Q: What does rev-vdW-DF2 give for the conversion of adsorbed AlCl3 and adsorbed ScI3 into adsorbed AlCl3I and adsorbed ScI2 on Al/Sc-terminated Al3Sc(111) (remark: this method puts whole depositions too far uphill)?
A: The reaction energy for separately adsorbed reactants and products is 1.31 eV.

Q: What does LAK on r2SCAN geometries give for an O atom (bonded to 1 In, 1 Ga and 2 Zn; 3.46 Å from the defect) at an O vacancy holding one H (charge -1; as H on metal; the missing O was bonded to 2 Ga and 2 Zn; nearest metals Ga at 1.3 Å, Zn at 1.8 Å, Zn at 2.0 Å, Zn at 3.1 Å and Ga at 3.6 Å) in amorphous InGaZnO_x (In/Ga/Zn molar ratio 1/3/6) (remark: such values missed their lab check; a learned potential made the glass; metals trap two of the electrons, and in HSE06 such forms are almost never as stable as charge +1; includes a lasting rearrangement of the glass; the sign means little, as η is near 1)?
A: The ¹⁷O quadrupole coupling C_Q (eQV_zz/h) is 1.06 MHz.

Task: estimate the r2SCAN+rVV10 result for polar orthorhombic (Pca21) HfO2 with Zr on 75% of the cation sites, with the dopants filling adjacent cation planes in turn, normal to the polar phase's a axis (stress-free, Zr24Hf8O64 cell, uniform polarization reversal through the tetragonal structure).
Answer: V‡ per cation site 33.76 Å³ and calculated bandgap energy (at the transition state) 4.73 eV

Task: estimate the HSE06 on r2SCAN geometries result for the nitrogen recoil atom in Si3N4 (β-Si3N4 structure, on a threefold axis, bonded to 3 Si, 182-atom cell at 0 K, kicked along [-0.17 -0.01 0.19 -1], 70° from pointing at a bonded neighbour, on a line that passes 1.2 Å from the N atom 3.8 Å ahead, one trajectory after a recoil of 15.7 eV) (remark: not checked against measurements).
Answer: stored energy E_stored of the displacement damage after structural relaxation 8.42 eV

Task: estimate the RPBE on rescaled r2SCAN geometries result for an unsupported (112) film with a thickness of 0.66 nm, made of NbP (I4_1md) (6 atomic layers, unlike faces with the top one Nb-terminated) (remark: not checked against measurements).
Answer: formation energy per atom relative to the parent bulk crystal at 0 K 0.585 eV/atom and excess energy per unit nominal surface area at 0 K 1.90 J m⁻²

Q: What does ωB97M-V/SMD//B3LYP-D4 give for the aqueous cleavage of the Si-P bond of SiH2(OH)-PH2 (a cluster model of phosphorus-doped silicon) by OH⁻ (3 further explicit waters, etchant at 1 mol/L, associative path) (remark: this method missed its lab check)?
A: The gas-phase electronic component of the free-energy barrier at 25 °C is 44.6 kJ mol⁻¹, the continuum solvation correction ΔΔG_solv to the free-energy barrier at 25 °C is 9.7 kJ mol⁻¹, the zero-point component ΔE_ZPE of the Gibbs activation energy at 25 °C is -4.6 kJ mol⁻¹, the ΔH_therm contribution to ΔG‡(25 °C) is -4.2 kJ mol⁻¹ and the −TΔ‡S (25 °C) is 11.1 kJ mol⁻¹.

Q: What does transition-state theory on r2SCAN+rVV10 give for bis(tert-butylimido)bis(dimethylamido)molybdenum adsorbed on a full inhibitor layer of pyridine (bound by pyridine → C5H4N* + ½ H2; 4.6 per nm²), less one molecule per cell, on Mo (110), bare (1.54 nm² cell) (remark: not checked against measurements; its electronic state is in doubt; with estimated vibrations)?
A: The k_B T² d ln k_des/dT for molecular desorption at 250 °C is 0.75 eV, the base-10 logarithm of the Arrhenius A factor for non-dissociative desorption in s⁻¹ at 250 °C is 19.7, the common logarithm of k_des in s⁻¹ for the molecularly adsorbed species leaving intact at 150 °C is 10.7 and the common logarithm of k_des in s⁻¹ for the molecularly adsorbed species leaving intact at 250 °C is 12.5.

Task: estimate the harmonic transition-state theory on optB88-vdW//rev-vdW-DF2 result for scission of surface-bound SiH2(CH3)2 into surface-bound SiH2CH3 and CH3 on Ru(0001) (remark: the same calculation in rev-vdW-DF2 missed its lab check on barriers; a bond is so stretched that an adsorbate may be little more than its pieces; it probably has a faster way to split; only an estimate, as no saddle converged; a reactant or product has no intact minimum).
Answer: log10 of the site-normalized backward rate constant in s⁻¹ at unit coverages, 300 °C 4.8

Q: What does rev-vdW-DF2 give for the reaction Rh(acac)3* → Rh(CH3C(O)CHC(CH2)O)(acac)2* + H* on Si-terminated MnP-type RhSi(011) (axes b < a < c) (acac: acetylacetonate) (remark: the barrier may be too low, as DFT didn't follow the whole path)?
A: The TS C···H distance (bond cleavage) is 1.78 Å, the TS imaginary mode frequency with a frozen slab (absolute value) is 243 cm⁻¹, the net adsorbate charge at the transition state from Bader analysis is -1.41 e and the ZPE difference between transition state and initial state is -0.16 eV.

Task: estimate the PBEsol ΔSCF on HSE06 geometries result for a Si atom (bonded to 4 N at 1.66 to 1.78 Å; 3.4 Å into the amorphous Si3N4 from the interface) in a stack of Si3N4 on Si(001) (remark: atoms' shifts narrowly missed their lab check; one small model of the interface; the frozen core made Si's shifts 12% too large in test molecules; includes this model's interface dipole).
Answer: Si 2p binding energy shift relative to the average inside the Si layer 1.92 eV, Si 2p XPS shift (initial-state part, referenced to the average peak position inside the Si) 0.63 eV and final-state contribution to the Si 2p core-level shift relative to the mean line inside the silicon 1.29 eV

Q: What does DD-r2SCAN give for a N dopant on an O site in ZnO (in its lowest form at each charge) (remark: not checked against measurements)?
A: The algebraically smallest eigenvalue of P_ij, the elastic dipole tensor, in the -1 charge state with E_F at the valence-band edge (positive if the crystal expands) is 0.4 eV, the second-largest principal value of the elastic dipole tensor P_ij at q = -1 with the Fermi level at the valence band edge (positive sign for expansion) is 0.4 eV and the highest principal component of the elastic dipole tensor, P_max (charge state -1, Fermi level at the valence band maximum, positive for expansion of the host) is 1.2 eV.

Q: What does r2SCAN + SOC + Boltzmann transport with a constant mean free path give for L10 PdZn (P4/mmm) (r2SCAN structure) (remark: not checked against measurements)?
A: The [ρ(B) − ρ(0)]/ρ(0) (orbital, B ⊥ J, mean of three axes, Bλ = 100 T nm) is 0.67 %, the [ρ(B) − ρ(0)]/ρ(0) (orbital, B ⊥ J, mean of three axes, Bλ = 1000 T nm) is 20 %, the longitudinal Lorentz-force magnetoresistance Δρ/ρ_0 (three-axis mean, B × mean free path = 100 T nm) is 0.12 % and the longitudinal Lorentz-force magnetoresistance Δρ/ρ_0 (three-axis mean, B × mean free path = 1000 T nm) is 2.8 %.

Q: What does r2SCAN+rVV10 give for polar orthorhombic (Pca21) Hf0.5Zr0.5O2 with V on 12.5% of the cation sites and compensating vacancies on 3.12% of the cation sites (stress-free, one quasi-random Zr14Hf13V4O64 cell)?
A: The O effective coordination number is 2.8 and the average bond distance of O to its bonded neighbors is 2.047 Å.

Task: estimate the HSE06 on r2SCAN geometries result for a Zn atom (bonded to 4 O; 3.79 Å from the defect) at an O vacancy holding two H (charge 0; as two H on metals; the missing O was bonded to 4 In; nearest metals In at 2.1 Å, In at 2.2 Å, In at 2.2 Å, In at 2.3 Å and Zn at 3.5 Å) in amorphous In-Zn mixed oxide with a molar In-to-Zn ratio of 1:1 (remark: such values missed their lab check; a learned potential made the glass).
Answer: ⁶⁷Zn quadrupolar coupling constant C_Q 17.4 MHz

Task: estimate the ωB97M-V//ωB97X-D3(BJ) result for the gas-phase reaction P(NH2)⁻ → P⁻ + NH2 (remark: not checked against measurements).
Answer: reaction energy for dissociation at 0 K 3.03 eV

Task: estimate the LAK on r2SCAN geometries result for a Ga atom (bonded to 4 O at 1.81 to 1.88 Å) (the higher in coupling of 2 such) in amorphous In-Ga mixed oxide with a molar In-to-Ga ratio of 2:1 (defect-free, quenched sample 1) (remark: such values missed their lab check; a learned potential made the glass).
Answer: ⁷¹Ga quadrupolar coupling constant C_Q 25.7 MHz

Q: What does RPBE on r2SCAN geometries give for dissolved Co in TaSi2 (P6222) (rich limits set by the pure elements or spontaneous vacancies, ignoring other compounds) (remark: the same calculation in r2SCAN missed its lab check)?
A: The Ta-rich equilibrium activation enthalpy of diffusion via V_Si, with its most stable site as the zero of energy is 2.02 eV and the Si-rich equilibrium activation enthalpy of diffusion via V_Si, with its most stable site as the zero of energy is 2.96 eV.

Q: What does transition-state theory on PBE0-D3(BJ) on r2SCAN+rVV10 geometries give for one CO2 molecule in BPSG (Si28B6P4O75 model, Si:B:P = 14:3:2) (remark: not checked against measurements; the glass is a bond-switching model; may hold only below about 10^4 Pa; uncertain by an order of magnitude or more; a real film may be far more permeable)?
A: The log₁₀[P/(mol m⁻¹ s⁻¹ Pa⁻¹)] for the dilute gas at 25 °C, 5-cell median is -33.3.

Q: What does transition-state theory on r2SCAN+rVV10 with RPBE's prefactor give for a single nickel adatom on Ni(111) under a 1.5% biaxial compressive strain (remark: not checked against measurements)?
A: The per-path rate constant for hopping in the lowest-barrier direction at 25 °C is 5.5e+10 s⁻¹.

Q: What does r2SCAN+rVV10 give for a substrate-free HfO2 film 7 cation layers thick, cut parallel to the (001) plane of the tetragonal P42/nmc crystal (indexed on a 3.6 × 3.6 × 5.2 Å cell, bare) (remark: this method missed its lab check)?
A: The interlayer relaxation between cation layers 1 and 2 relative to the bulk (numbered from the surface, averaged over both faces) is 1.9 %, the interlayer relaxation between cation layers 2 and 3 relative to the bulk (numbered from the surface, averaged over both faces) is 0.8 % and the interlayer relaxation between cation layers 3 and 4 relative to the bulk (numbered from the surface, averaged over both faces) is 0.5 %.

Task: estimate the RPBE + defect scattering theory result for a Rh dopant on a Ti site in TiSi2 (Fddd) (with a the shortest axis and c the longest) (remark: not checked against measurements).
Answer: direction-averaged residual resistivity per atomic percent in the dilute limit 32.5 μΩ cm per at.%

Task: estimate the scalar-relativistic Hartree-Fock result for an isolated Ar⁰–Y⁰ atom pair (lowest electronic state found, relative to the separate atoms) (remark: not checked against measurements).
Answer: pair interaction energy at an interatomic distance of 1.2 Å 69.56 eV, pair interaction energy at an interatomic distance of 1.3 Å 49.43 eV, pair interaction energy at an interatomic distance of 1.4 Å 35.34 eV, pair interaction energy at an interatomic distance of 1.5 Å 25.41 eV, pair interaction energy at an interatomic distance of 1.6 Å 18.27 eV and pair interaction energy at an interatomic distance of 1.8 Å 9.361 eV

Q: What does RPBE//r2SCAN+rVV10 give for the reaction O-H* + SiMe3(NMe2) → O-SiMe3* + HNMe2 (first ligand exchange) on amorphous SiO2 with 4.1 OH per nm² (1.45 nm² cell) (remark: not checked against measurements; one patch of a glass that a learned potential made)?
A: The E_ads before reaction (negative = bound) is -0.21 eV, the overall reaction energy, from separated reactants to separated products is -0.79 eV, the energy of the separated products relative to the separated reactants, at the best site found is -0.61 eV, the reaction energy excluding product desorption (separated reactants to adsorbed products) is -0.54 eV and the desorption energy E_des (gaseous product) is -0.25 eV.

Task: estimate the PBEsol on r2SCAN geometries result for Pt on Al's site at the antiphase boundary on (110) in IrAl (Pm-3m) (with a shift of 1/2[1-11], after sliding sideways from the ideal structure) (remark: not checked against measurements; the reference site may not be converged).
Answer: E_seg at the site nearest the fault plane, negative for binding -0.327 eV